Computed values

Formula  Space group  System  Theory  Calculated lowest direct bandgap [eV]
C6H8Cl2N2Ni  P2/c  at 1.5 GPa  hybrid DFT (HSE06)  3.701